Computed values

cobalt disilicide (Fm-3m, #225), CaF2-type, under uniaxial tensile stress along [100] / r2SCAN (remark: run without spin, though a magnetic state lies lower at the highest stress) / transverse strain along [010] at 1% tensile strain: -0.4 % / transverse strain along [010] at 2.5% tensile strain: -0.9 % / transverse strain along [010] at 5% tensile strain: -1.8 % / transverse strain along [010] at 7.5% tensile strain: -2.7 % / transverse strain along [010] at 10% tensile strain: -3.4 % / transverse strain along [010] at 12.5% tensile strain: -4.2 %
cobalt (P63/mmc, #194), pulled along [2-1-10] under a steady isostatic pressure of 4 GPa, otherwise free to deform, stress and strain zeroed after pressurization / PBEsol / transverse strain along [0001] at 1% tensile strain: -0.2 % / transverse strain along [0001] at 2.5% tensile strain: -0.4 % / transverse strain along [0001] at 5% tensile strain: -0.8 % / transverse strain along [0001] at 6.2% tensile strain: -1.1 % / transverse strain along [0001] at 7.5% tensile strain: -1.3 % / transverse strain along [0001] at 8.4% tensile strain: -1.6 %
AlN (P63mc), ordered alloy with Sc on 1 of 2 Al sites, wurtzite structure, neutral AlScN2 cell of symmetry P3m1, Sc fills whole (0001) planes, in tension along [0001], other stresses relaxed / r2SCAN / transverse strain along [2-1-10] at 1% tensile strain: -0.3 % / transverse strain along [2-1-10] at 2.5% tensile strain: -0.8 % / transverse strain along [2-1-10] at 5% tensile strain: -1.5 % / transverse strain along [2-1-10] at 7.5% tensile strain: -2.0 % / transverse strain along [2-1-10] at 10% tensile strain: -2.5 % / transverse strain along [2-1-10] at 12.5% tensile strain: -2.9 %
SiC (F-43m), in tension along [110], other stresses relaxed / r2SCAN / lateral strain normal to both the tensile axis and [001] at 30% elongation: 1.0 % / lateral strain normal to both the tensile axis and [001] at 32.5% elongation: 0.9 % / lateral strain normal to both the tensile axis and [001] at 35% elongation: 0.8 % / lateral strain normal to both the tensile axis and [001] at 37.5% elongation: 0.8 %
silicon dioxide (P3121, #152), low-quartz structure, compression ∥ [2-1-10], zero lateral and shear stresses / r2SCAN / ε_trans along [01-10] at ε_axial = −12%: 2.8 % / ε_trans along [01-10] at ε_axial = −14%: 3.4 % / ε_trans along [01-10] at ε_axial = −16%: 4.0 % / ε_trans along [01-10] at ε_axial = −18%: 4.6 % / ε_trans along [01-10] at ε_axial = −19%: 4.9 % / ε_trans along [01-10] at ε_axial = −20%: 5.2 %
molybdenum (Im-3m, #229), under uniaxial compression along [100], all other stress components relaxed / r2SCAN / ε_trans along [010] at ε_axial = −0.8%: 0.2 % / ε_trans along [010] at ε_axial = −2%: 0.5 % / ε_trans along [010] at ε_axial = −4%: 1.1 % / ε_trans along [010] at ε_axial = −6%: 1.6 % / ε_trans along [010] at ε_axial = −8%: 2.3 % / ε_trans along [010] at ε_axial = −10%: 3.4 %
germanium (Fd-3m, #227), under [221] uniaxial tensile stress / r2SCAN / lateral strain normal to both the tensile axis and [1-10] at 1% elongation: -0.3 % / lateral strain normal to both the tensile axis and [1-10] at 2.5% elongation: -0.6 % / lateral strain normal to both the tensile axis and [1-10] at 5% elongation: -1.3 % / lateral strain normal to both the tensile axis and [1-10] at 7.5% elongation: -1.9 % / lateral strain normal to both the tensile axis and [1-10] at 10% elongation: -2.5 % / lateral strain normal to both the tensile axis and [1-10] at 12.5% elongation: -3.2 %
LN (R3c, #161), LiNbO3-type, uniaxial compression along [0001], other stress components relaxed / r2SCAN / transverse strain perpendicular to the loading direction and to [2-1-10] at 12% compressive strain: 3.6 % / transverse strain perpendicular to the loading direction and to [2-1-10] at 14% compressive strain: 4.1 % / transverse strain perpendicular to the loading direction and to [2-1-10] at 16% compressive strain: 4.5 %
gallium(III) arsenide (F-43m, #216), under [221] uniaxial tensile stress / r2SCAN / transverse strain along [1-10] at 15% tensile strain: -0.3 % / transverse strain along [1-10] at 17.5% tensile strain: -0.3 % / transverse strain along [1-10] at 20% tensile strain: -0.3 %
MoSi2 (I4/mmm), C11b structure, in tension along [101], other stresses relaxed / r2SCAN (remark: past the first instability in r2SCAN) / transverse strain along [010] at 12.5% tensile strain: -2.0 % / transverse strain along [010] at 15% tensile strain: -2.3 % / transverse strain along [010] at 17.5% tensile strain: -2.8 %
aluminum (Fm-3m, #225), pulled along [100] under a steady isostatic pressure of 8 GPa, otherwise free to deform, stress and strain zeroed after pressurization / r2SCAN (remark: past the first instability in r2SCAN) / lateral strain normal to both the tensile axis and [010] at 17.5% elongation: -3.6 % / lateral strain normal to both the tensile axis and [010] at 20% elongation: -3.9 % / lateral strain normal to both the tensile axis and [010] at 22.5% elongation: -4.1 % / lateral strain normal to both the tensile axis and [010] at 25% elongation: -4.3 % / lateral strain normal to both the tensile axis and [010] at 27.5% elongation: -4.5 % / lateral strain normal to both the tensile axis and [010] at 30% elongation: -4.7 %
titanium mononitride (Fm-3m, #225), under uniaxial compression along [110], all other stress components relaxed / r2SCAN (remark: past the first instability in r2SCAN) / transverse strain perpendicular to the loading direction and to [001] at 26% compressive strain: 17.6 % / transverse strain perpendicular to the loading direction and to [001] at 26.5% compressive strain: 18.4 % / transverse strain perpendicular to the loading direction and to [001] at 27% compressive strain: 19.6 % / transverse strain perpendicular to the loading direction and to [001] at 28% compressive strain: 20.9 %
gallium(III) oxide (C2/m, #12), β-Ga2O3 structure, b < c < a, β = 104°, uniaxial compression along [010], all other stress components relaxed / r2SCAN (remark: past the first instability in r2SCAN) / transverse strain perpendicular to the loading direction and to [100] at 24% compressive strain: 2.5 % / transverse strain perpendicular to the loading direction and to [100] at 26% compressive strain: 2.8 % / transverse strain perpendicular to the loading direction and to [100] at 28% compressive strain: 3.5 % / transverse strain perpendicular to the loading direction and to [100] at 30% compressive strain: 4.4 %
rhodium metal (Fm-3m, #225), under [110] uniaxial tensile stress / r2SCAN / lateral strain normal to both the tensile axis and [001] at 11.2% elongation: -1.1 % / lateral strain normal to both the tensile axis and [001] at 12.5% elongation: -1.3 %
copper (Fm-3m, #225), pulled along [100] under a steady isostatic pressure of 8 GPa, otherwise free to deform, stress and strain zeroed after pressurization / r2SCAN (remark: past the first instability in r2SCAN) / transverse strain along [010] at 40% tensile strain: -7.0 % / transverse strain along [010] at 42.5% tensile strain: -7.1 % / transverse strain along [010] at 45% tensile strain: -7.2 % / transverse strain along [010] at 47.5% tensile strain: -7.4 %
silicon (Fd-3m, #227), periodically ordered alloy containing 1 B_Si per 32 Si lattice sites, charge-neutral Si31B cell with I-43m symmetry, under [111] uniaxial tensile stress, remaining stresses zero / r2SCAN / transverse strain along [1-10] at 1% tensile strain: -0.2 % / transverse strain along [1-10] at 2.5% tensile strain: -0.5 % / transverse strain along [1-10] at 5% tensile strain: -0.9 % / transverse strain along [1-10] at 7.5% tensile strain: -1.2 % / transverse strain along [1-10] at 10% tensile strain: -1.4 % / transverse strain along [1-10] at 12.5% tensile strain: -1.6 %
tungsten (Im-3m, #229), under [111] uniaxial tensile stress / r2SCAN / lateral strain normal to both the tensile axis and [1-10] at 1% elongation: -0.3 % / lateral strain normal to both the tensile axis and [1-10] at 2.5% elongation: -0.7 % / lateral strain normal to both the tensile axis and [1-10] at 5% elongation: -1.4 % / lateral strain normal to both the tensile axis and [1-10] at 7.5% elongation: -2.1 % / lateral strain normal to both the tensile axis and [1-10] at 10% elongation: -2.8 % / lateral strain normal to both the tensile axis and [1-10] at 12.5% elongation: -3.4 %
gallium(III) nitride (P63mc, #186), periodically ordered alloy containing 1 Al_Ga per 4 Ga lattice sites, B4 parent lattice, cell formula Ga3AlN4, cell symmetry P3m1, total charge 0, complete (0001) planes of Al, [0001] tensile test under uniaxial stress conditions / r2SCAN / lateral strain normal to both the tensile axis and [2-1-10] at 14% elongation: -1.3 % / lateral strain normal to both the tensile axis and [2-1-10] at 14.5% elongation: -1.2 % / lateral strain normal to both the tensile axis and [2-1-10] at 15% elongation: -1.2 % / lateral strain normal to both the tensile axis and [2-1-10] at 15.6% elongation: -1.2 % / lateral strain normal to both the tensile axis and [2-1-10] at 16.2% elongation: -1.1 % / lateral strain normal to both the tensile axis and [2-1-10] at 17.5% elongation: -0.9 %
nickel monosilicide (Pnma, #62), MnP structure, setting with c > a > b, under uniaxial compressive stress along [100] / r2SCAN / transverse strain perpendicular to the loading direction and to [010] at 0.8% compressive strain: -0.1 % / transverse strain perpendicular to the loading direction and to [010] at 2% compressive strain: -0.2 % / transverse strain perpendicular to the loading direction and to [010] at 4% compressive strain: -0.1 % / transverse strain perpendicular to the loading direction and to [010] at 6% compressive strain: 0.2 % / transverse strain perpendicular to the loading direction and to [010] at 8% compressive strain: 0.4 % / transverse strain perpendicular to the loading direction and to [010] at 10% compressive strain: 0.9 %
ruthenium aluminide (Pm-3m, #221), pulled along [111] under a steady isostatic pressure of 4 GPa, otherwise free to deform, stress and strain zeroed after pressurization / r2SCAN (remark: run without spin, though a magnetic state lies lower at the highest stress; past the first instability in r2SCAN) / transverse strain along [1-10] at 30% tensile strain: -7.3 %
SrTiO3 (Pm-3m), cubic perovskite structure, in tension along [110], other stresses relaxed / r2SCAN (remark: in r2SCAN the structure is unstable, or nearly so, even before it's strained; run without spin, though a magnetic state lies lower at the highest stress) / transverse strain along [001] at 30% tensile strain: -4.4 % / transverse strain along [001] at 32.5% tensile strain: -4.4 % / transverse strain along [001] at 35% tensile strain: -4.6 % / transverse strain along [001] at 37.5% tensile strain: -4.5 % / transverse strain along [001] at 40% tensile strain: -4.6 % / transverse strain along [001] at 42.5% tensile strain: -4.5 %
carbon (Fd-3m, #227), tensile axis [100], superimposed isotropic tension held at 2 GPa, remaining stresses relaxed, with the hydrostatically expanded crystal as the stress and strain reference / r2SCAN / transverse strain along [010] at 15% tensile strain: -0.3 % / transverse strain along [010] at 17.5% tensile strain: 0.0 % / transverse strain along [010] at 20% tensile strain: 0.2 % / transverse strain along [010] at 22.5% tensile strain: 0.5 % / transverse strain along [010] at 25% tensile strain: 0.8 % / transverse strain along [010] at 27.5% tensile strain: 1.2 %
tungsten disilicide (I4/mmm, #139), C11b, compression ∥ [001], all other σ_ij = 0 / r2SCAN (remark: past the first instability in r2SCAN) / transverse strain perpendicular to the loading direction and to [100] at 18% compressive strain: 5.7 % / transverse strain perpendicular to the loading direction and to [100] at 20% compressive strain: 6.7 % / transverse strain perpendicular to the loading direction and to [100] at 22% compressive strain: 7.3 % / transverse strain perpendicular to the loading direction and to [100] at 24% compressive strain: 8.0 % / transverse strain perpendicular to the loading direction and to [100] at 26% compressive strain: 8.9 % / transverse strain perpendicular to the loading direction and to [100] at 28% compressive strain: 9.9 %
ruthenium metal (P63/mmc, #194), under [10-11] uniaxial tensile stress / r2SCAN / transverse strain along [-12-10] at 1% tensile strain: -0.2 % / transverse strain along [-12-10] at 2.5% tensile strain: -0.5 % / transverse strain along [-12-10] at 5% tensile strain: -1.0 % / transverse strain along [-12-10] at 7.5% tensile strain: -1.4 % / transverse strain along [-12-10] at 8.8% tensile strain: -1.6 % / transverse strain along [-12-10] at 10% tensile strain: -1.8 %
aluminum arsenide (F-43m, #216), under [110] uniaxial tensile stress / r2SCAN / lateral strain normal to both the tensile axis and [001] at 1% elongation: 0.0 % / lateral strain normal to both the tensile axis and [001] at 2.5% elongation: 0.0 % / lateral strain normal to both the tensile axis and [001] at 5% elongation: 0.0 % / lateral strain normal to both the tensile axis and [001] at 7.5% elongation: 0.0 % / lateral strain normal to both the tensile axis and [001] at 10% elongation: 0.1 % / lateral strain normal to both the tensile axis and [001] at 12.5% elongation: 0.1 %
indium(III) phosphide (F-43m, #216), under uniaxial compression along [110], all other stress components relaxed / r2SCAN / ε_trans along [001] at ε_axial = −12%: 5.7 %
Ir (Fm-3m), in compression along [100], other stresses relaxed / r2SCAN (remark: past the first instability in r2SCAN) / transverse strain perpendicular to the loading direction and to [010] at 10% compressive strain: 3.8 % / transverse strain perpendicular to the loading direction and to [010] at 12% compressive strain: 5.0 % / transverse strain perpendicular to the loading direction and to [010] at 14% compressive strain: 6.4 % / transverse strain perpendicular to the loading direction and to [010] at 15% compressive strain: 7.1 % / transverse strain perpendicular to the loading direction and to [010] at 16% compressive strain: 8.1 %
InAs (F-43m), in tension along [110], other stresses relaxed / r2SCAN / lateral strain normal to both the tensile axis and [001] at 15% elongation: 0.4 % / lateral strain normal to both the tensile axis and [001] at 17.5% elongation: 0.6 % / lateral strain normal to both the tensile axis and [001] at 20% elongation: 0.7 % / lateral strain normal to both the tensile axis and [001] at 22.5% elongation: 0.8 % / lateral strain normal to both the tensile axis and [001] at 25% elongation: 0.8 % / lateral strain normal to both the tensile axis and [001] at 27.5% elongation: 0.5 %
TaAl3 (I4/mmm), D022 structure, in tension along [001], other stresses relaxed / r2SCAN / transverse strain along [100] at 15% tensile strain: -1.3 %
silicon nitride (P63/m, #176), beta-Si3N4 structure type, [0001] compression test, cell otherwise relaxed / r2SCAN (remark: past the first instability in r2SCAN) / transverse strain perpendicular to the loading direction and to [2-1-10] at 24% compressive strain: 4.0 % / transverse strain perpendicular to the loading direction and to [2-1-10] at 25% compressive strain: 4.6 % / transverse strain perpendicular to the loading direction and to [2-1-10] at 25.5% compressive strain: 4.8 %
nickel monoaluminide (Pm-3m, #221), under uniaxial compression along [100], all other stress components relaxed / r2SCAN (remark: past the first instability in r2SCAN) / ε_trans along [010] at ε_axial = −12%: 4.7 % / ε_trans along [010] at ε_axial = −14%: 5.4 % / ε_trans along [010] at ε_axial = −16%: 6.0 % / ε_trans along [010] at ε_axial = −18%: 6.7 % / ε_trans along [010] at ε_axial = −20%: 7.3 % / ε_trans along [010] at ε_axial = −22%: 8.0 %
boron arsenide (F-43m, #216), under [100] uniaxial tensile stress / r2SCAN / transverse strain along [010] at 30% tensile strain: -1.0 % / transverse strain along [010] at 32.5% tensile strain: -1.0 % / transverse strain along [010] at 35% tensile strain: -1.0 % / transverse strain along [010] at 37.5% tensile strain: -1.4 %